First-principles data

Within AM05, a NiPtO₃(11-20) slab (space group #148) (10.3 Å film) (remark: not the ground state) is found to have a magnetic moment of 0.30 μB/atom.
Within r2SCAN+rVV10, a two-dimensional crystal of Pb₃CdSSe₃ (space group #44) (2 layers) is found to have a mean distance to the nearest neighbour of 2.761 Å, a height between the outermost atoms of 9.455 Å and a mean spacing of the layers of 6.148 Å.
Within r2SCAN+D3(BJ), a Ti₃VCN₃(11-20) slab (space group #160) (5.9 Å film) is found to have a density of states within about 0.2 eV of the Fermi level of 0.556 states/eV per atom.
Within r²SCAN, a Zn dopant on a Ni site (Zn_Ni) in CoFeNiO₄ (space group #74) (1 in 4) is found to have a density of states within about 0.4 eV of the Fermi level of 0.117 states/eV per atom, a spin polarisation near the Fermi level of -41.54 %, a net spin moment of the cell of 26 μB and a largest spin moment on one atom of 3.783 μB.
Within GGA-PBEsol, a CrFeSb₄(110) slab (space group #10) (5.5 Å film) is found to have a magnetic moment of 0.27 μB/atom.
Within HSE, aluminum niobate (space group #3) is found to have a calculated widest gap near the Fermi level of 4.775 eV and a calculated gap between filled and empty levels of 4.775 eV.
Within optB86b-vdW, a ruthenium(0001) slab (space group #166) (4.3 Å film) is found to have a work function of 5.24 eV. As measured, Ru (P63/mmc) has a work function of 5.52 eV (single crystal, (0001) face, photoemission).
C substituting for O (4-fold site) in perovskite YGaO3 (space group Pnma) (1 in 24) was studied in SCAN+rVV10 (remark: doubtful: differences from other cells or methods may come from unequal k-meshes, smearings or other settings), where its largest spin moment on one atom equals 0.808 μB.